Computed values

At the MACE-MPA-0 (machine-learned potential) level, In2Ga2PSb3 (space group Amm2) shows a volume of 31 Å³ per atom.